| formula | space group | case | theory | remark | result |
|---|---|---|---|---|---|
| Pd_5 adsorbed on F-covered α-cristobalite SiO2(101) (4.9 F/nm²) | - | most stable cluster geometry obtained, surface reaction not included | r2SCAN+rVV10 | this method missed its lab check | binding energy per atom relative to free atoms (positive = bound) 2.23 eV |
| Ir(111) with fcc-site O at one-quarter-monolayer coverage in a (2×2) arrangement | - | band of the bend of CH bonded to two C and Ru (the 6th highest in wavenumber of 6 such; 3 modes per cell) at the reacting site after the step Ru(EtCp)2 → C14H17Ru* + H* (Ru(EtCp)2 dissociates at a C-H bond of an ethyl's CH3), in-plane cell area of 1.0 nm² | DFT (PBEsol) | not checked against measurements; the product may have lower forms | integrated IR absorption intensity per cell, polarised along the surface normal 1.3 km/mol |
| amorphous In-Ga-Zn-O (In:Ga:Zn = 1:3:2) | - | O atom (bonded to 2 Ga and 1 Zn; 3.86 Å from the defect) at an O vacancy with one H 2.5 Å away (charge -1; as H on metal; the missing O was bonded to 2 In, 1 Ga and 1 Zn; the metals nearest to the vacant site are In at 1.8 Å, In at 1.9 Å, Ga at 2.3 Å, Zn at 2.5 Å and Zn at 3.7 Å) | DFT (r2SCAN) | such values missed their lab check; a learned potential made the glass; metals trap two of the electrons, and in HSE06 such forms are almost never as stable as charge +1 | NQCC C_Q for ¹⁷O -2.77 MHz; electric field gradient asymmetry parameter 0.71 |
| a single Ti adatom on monolayer h-BN under 3% of biaxial tension | - | - | transition-state theory on PBEsol with r2SCAN+rVV10's prefactor | the same calculation in r2SCAN+rVV10 missed its lab check on barriers; a closer site of lower spin may have been missed | per-path rate constant for hopping in the lowest-barrier direction at 25 °C 3.1e+07 s⁻¹; per-path rate constant for hopping in the lowest-barrier direction at 100 °C 3.5e+08 s⁻¹; per-path rate constant for hopping in the lowest-barrier direction at 250 °C 5.4e+09 s⁻¹; per-path rate constant for hopping in the lowest-barrier direction at 400 °C 2.5e+10 s⁻¹ |
| Si | - | B-Mn pair (B_{Si}–Mn_{i}), M_tot = 5 μ_B at q = +1, M_tot = 4 μ_B at q = 0 | HISS | from an extrapolated curve; such barriers missed their lab check, and real ones can be far lower | classical barrier to electron trapping by the defect in charge state +1, from configuration-coordinate curves 0.27 eV |
| alpha-WB | I41/amd, No. 141 | - | DFT (PBEsol) | not checked against measurements | spin-summed Fermi surface area 29.4 Å⁻²; average Fermi velocity 7.10 ×10⁵ m/s; density of states at the Fermi level 0.293 states/(eV atom) |
| pristine Mo(110) after an uptake of 14.3 H atoms nm⁻² | - | recoil ejection of Mo from the surface, out-of-plane outward kick to Mo, recoil energy 8.582 eV, surface bonds 10 Mo-Mo and 3 Mo-H, 1.08 Å below the highest atom, 0.84 nm² cell, T 0 K, one MD run | r2SCAN molecular dynamics | - | vertical rise Δz of Mo at 13.97 fs 0.56 angstrom; vertical rise Δz of Mo at 27.17 fs 1.05 angstrom; vertical rise Δz of Mo at 42.57 fs 1.56 angstrom; vertical rise Δz of Mo at 57.97 fs 2.01 angstrom; vertical rise Δz of Mo at 77.77 fs 2.51 angstrom; vertical rise Δz of Mo at 104.17 fs 3.03 angstrom |
| Si at the Σ11 (332)[1-10] symmetric tilt grain boundary in bcc W | - | one solute atom per 0.94 nm² | DFT (r2SCAN) | this method missed its lab check | solute binding energy at the most stable site relative to a substitutional site in bulk W, negative if bound -1.36 eV |
| amorphous In-Ga-Zn oxide (In:Ga:Zn = 1:4:1) | - | O atom (bonded to 3 Ga and 1 Zn; 3.48 Å from the defect) at an O vacancy with one H 2.0 Å away (charge -1; as H on metal; the missing O was bonded to 1 In and 2 Ga; the metals nearest to the vacant site are Ga at 1.5 Å, In at 1.6 Å, Ga at 2.3 Å, Ga at 3.3 Å and Zn at 3.6 Å) | DFT (r2SCAN) | not checked against measurements; a learned potential made the glass; metals trap two of the electrons, and in HSE06 such forms are almost never as stable as charge +1; without the cell's charged background, about 0.2 eV higher per unit of positive charge; with the core hole its sign may differ | initial-state O 1s core-level binding energy shift relative to the O average in the defect-free film 1.20 eV; defect-induced initial-state shift in the O 1s binding energy of the same atom -0.12 eV |
| amorphous In-Ga-Zn-O (In:Ga:Zn = 1:3:6) | - | O atom (bonded to 4 Zn; 3.91 Å from the defect) at interstitial H (charge -1; as H on metal; nearest metals Zn at 1.7 Å, Ga at 1.7 Å, Zn at 2.5 Å, Zn at 2.9 Å and Zn at 3.1 Å) | DFT (r2SCAN) | such values missed their lab check; a learned potential made the glass; usually not the lowest form at this charge | NQCC C_Q for ¹⁷O 2.40 MHz; electric field gradient asymmetry parameter 0.65 |
| monoclinic HfO2(-111), initially bare, with 3.1 HF per nm² added | - | recoil ejection of HfF from the surface, HfF launched as a whole along the outward normal, its Hf having 5 bonds to surface O and lying 2.23 Å below the outermost atom, 1.31 nm² surface cell, T = 0 K | HSE06 on r2SCAN geometries | not checked against measurements | rigid separation energy of neutral HfF from the surface (no atoms relaxed) 20.11 eV |
| initially bare ZrN(100) with 7.2 × 10¹⁴ N cm⁻² replaced by O | - | removal of one surface atom as NO(g), surface area of 0.84 nm² per cell | RPBE//r2SCAN+rVV10 | not checked against measurements; an upper bound | ΔE_rem (minimum over sites found, any ligands supplied by the surface) 7.72 eV |
| the aqueous cleavage of the Si-Ge bond of SiH2(GeH3)-GeH3 (a cluster model of SiGe) by F⁻ | - | no further explicit waters, etchant at 1 mol/L, associative path | DLPNO-CCSD(T)/CBS//B3LYP-D4 plus ωB97M-V/SMD solvation | this method missed its lab check; with so few waters the separated reactants lie too high, so the etchant seems too reactive | ΔG of the reactant complex vs. separated reactants (25 °C) 16.6 kJ/mol; Gibbs free energy of the intermediate (adduct) relative to the separated reactants at 25 °C -35.5 kJ/mol; relative free energy of the product complex (PC) at 25 °C, with the sum of the isolated reactants set to zero -16.4 kJ/mol |
| amorphous GeSe2 | - | reaction Se-Se + HBr → Se-Br + H-Se of one molecule with one Se-Se bond, at one 2.34 Å bond picked for a low transition state and for a low product, with the attacked Se bonded to 1 Se and 1 Ge, and the leaving Se to 1 Se and 1 Ge at an angle of 101° to the bond | r2SCAN+rVV10 | a learned potential made the glass; counted from a lower form of the glass | zero-point correction ΔE_ZPE for the intact molecule adjacent to the bond before reaction (vs. isolated molecule and pristine glass) 0.03 eV; ZPVE contribution to the reaction energy ΔEr (w.r.t. the gas-phase reactant and guest-free glass) 0.05 eV |
| reaction Cu(CH3)* + H* → Cu* + CH4* on Al/Cu-terminated θ-CuAl2(101) | - | - | optB88-vdW//rev-vdW-DF2 | this method puts whole depositions too far uphill | reaction energy for separately adsorbed reactants and products -0.45 eV |
| otherwise pristine AlN(10-10) surface | - | reaction B(C2H5)3(g) + NH2* → NH(B(C2H5)2)* + C2H6(g) (exchange with a surface group; the two bonds swap partners) at a surface Al atom, with H bonded to a neighboring N, cell area 1.23 nm² | RPBE//r2SCAN+rVV10 | not checked against measurements | binding energy of the reactant to the surface (negative if bound) -0.44 eV; energy of the separated products relative to the separated reactants -1.08 eV; reaction energy from isolated reactants to adsorbed products (before desorption) -0.89 eV; desorption energy of the gas-phase product -0.20 eV |
| reaction Sc(Me-amd)Cp2* → Sc(CH3NC(CH3)NCH2)Cp2* + H* on Al/Sc-terminated Al3Sc(111) precovered with 10.3 Sc per nm² | - | 2.03 nm² cell, Me-amd: N,N'-dimethylacetamidinate | rev-vdW-DF2 | this method missed its lab check on clean surfaces' barriers; further bonds break past the saddle | ETS relative to the gas-phase reactant -4.02 eV |
| Mo(NH3)(PF3)2_ads → Mo(PF3)2_ads + NH3_ads on Mo2N(001) (β phase, Mo/N surface termination) | - | - | optB88-vdW//rev-vdW-DF2 | the same calculation in rev-vdW-DF2 missed its lab check | intrinsic activation energy of the surface step, from the adsorbed reactant 0.71 eV |
| Ti2AlN | P63/mmc, No. 194 | Fe dopant on an Al site | DFT (r2SCAN) | not checked against measurements | dissolution energy of Fe with elemental bulk Fe and Al as reference states 1.34 eV |
| threefold-coordinated Ge atom with one dangling bond and three O neighbours, near the interface between GeO2 and Ge(001) | - | 3.7 Å into the amorphous GeO2 from interface 2, total charge 0, reaction: Ge• + H2O → Ge-OH + H | RPBE + transition-state theory with a kT/h prefactor | one path at one site in one model; the released atom ends up bonded, not free; not checked against measurements | log10 kr (s⁻¹, ZPE-corrected, T = 125 °C) -5.7; log10 kr (s⁻¹, ZPE-corrected, T = 400 °C) 2.1 |
| cubic rocksalt (B1) GaN with beryllium and tin substituting 4.17% and 4.17% of the cations, respectively | - | relaxed lattice parameters and positions (zero stress), one Ga44Be2Sn2N48 SQS, no configurational averaging | DFT (PBEsol) | the same calculation in r2SCAN+rVV10 missed its lab check | energy difference from the wurtzite phase, E − E_wurtzite 825.4 meV per formula unit |
| polar orthorhombic (Pca21) Hf0.5Zr0.5O2 with Y on 6.25% of the cation sites and H on 3.12% of the anion sites | - | stress-free, one quasi-random Hf15Zr15Y2O62H2 cell | r2SCAN+rVV10 | - | mean BEC of Y 3.90 e; mean BEC of Hf 5.22 e; mean BEC of Zr 5.29 e; mean BEC of O -2.64 e; mean BEC of H -0.95 e |
| aqueous cleavage of the Si-Sb bond of SiF3-SbH2 (a cluster model of antimony-doped silicon) by water | - | microsolvated by 3 additional waters, in pure water, associative channel | DLPNO-CCSD(T)/CBS//B3LYP-D4 plus ωB97M-V/SMD solvation | this method missed its lab check | ΔG of the reactant complex vs. separated reactants (25 °C) 31.3 kJ/mol; Gibbs free energy of the first transition state (Si-O bond formation and H transfer) relative to the separated reactants at 25 °C 62.9 kJ/mol; ΔG for forming the first intermediate, an adduct, from the separate reactants at 25 °C 28.5 kJ/mol; Gibbs free energy change ΔG on going from the separated reactants to the second TS (Si–Sb scission) at 25 °C 61.4 kJ/mol; G_rel of intermediate 2 after bond scission and attachment of a new group to the center (25 °C, reference: separated reactants) 50.3 kJ/mol; ΔG(separated reactants → TS3) at 25 °C with 3 H transfers in TS3 57.3 kJ/mol |
| RhSi | Pnma | Ni on Rh's site | DFT (r2SCAN) | not checked against measurements | dissolution energy of Ni with elemental bulk Ni and Rh as reference states 0.81 eV |